Simulation summary

At the DFT-PBEsol level, Al2SbBi [P-4m2, #115] shows a heat of formation of 0.00 eV per atom.
According to rev-vdW-DF2, Ca3Fe2O5Br2 [I4/mmm, #139] (remark: doubtful) has a cell volume per atom of 15.1 Å3/atom.
According to SevenNet-l3i5 (machine-learned potential), Cu3PSe4 [Pmn21] (+2% uniaxial strain along [100]) has a strain energy per atom of 1.103 meV per atom and a uniaxial stress σ (positive in tension) of 0.841 GPa.
According to DFT (r2SCAN), CoPtNi2Si4 [Pm, #6] (-2% uniaxial deformation along [100]) has a cell volume per atom of 12.5 Å3/atom.
According to DFT-PBEsol, InGa2AlAs4 [P-42m, #111] has a GH of 36.80 GPa, an E_VRH of 93.19 GPa, an elastic stiffness coefficient c11 of 98.90 GPa, an elastic stiffness coefficient c12 of 49.39 GPa and an elastic stiffness coefficient c13 of 49.73 GPa.
At the hybrid DFT (HSE06) level, InAl2GaP3Sb [Imm2, #44] shows a total-energy difference E − E(ordered Pm) of -1.550 meV per atom.
At the DFT-PBEsol level, Sr2Ca2As2Se [I4/mmm] (at 1 GPa) shows a cell volume per atom of 30.5 Å3/atom.
At the PET-MAD-S 1.6 (machine-learned potential) level, TaMo7 [P4/mmm] shows a GH of 95.65 GPa, an E_VRH of 242.7 GPa, an elastic stiffness coefficient c11 of 301.5 GPa, an elastic stiffness coefficient c12 of 115.1 GPa, an elastic stiffness coefficient c13 of 108.0 GPa and an elastic stiffness coefficient c33 of 310.2 GPa.
At the DFT (r2SCAN) level, Ga5Sb2AsTe3 [Pmm2, #25] shows a heat of formation of -0.34 eV per atom.
According to MACE-MPA-0 (machine-learned potential), RuPd5 [C2/m] (remark: without LO-TO splitting) has a top zone-centre optical mode of 192 1/cm.
According to DFT (LDA), Ca5Au2 [C2/c, #15] (remark: doubtful: it includes the strain energy of another functional's geometry) has a heat of formation of -0.52 eV per atom.
At the SevenNet-0 (machine-learned potential) level, Al7NP3As3 [R3m, #160] shows a cell volume per atom of 20.2 Å3/atom.